Calculated properties

According to HSE06 + SOC, positive charge carriers (holes) in α-hafnium tungstate (remark: The holes are so heavy that they may hop rather than move in bands, which the calculation assumes) has a thermoelectric power at 900 K and a carrier density of 1e+18 cm⁻³ of 816 uV/K, a thermoelectric power at 900 K and a carrier density of 1e+19 cm⁻³ of 618 uV/K, a thermoelectric power at 900 K and a carrier density of 1e+20 cm⁻³ of 419 uV/K and a thermoelectric power at 900 K and a carrier density of 1e+21 cm⁻³ of 218 uV/K.